Simulation summary

Hf2GeSiS2 [P-4m2, tetragonal] by PBEsol -> enthalpy of formation -1.21 eV per atom
CaLaPbSn5 [Pmm2], 3 + 3 superlattice by PET-OMat-S (machine-learned potential) -> enthalpy of formation -0.46 eV per atom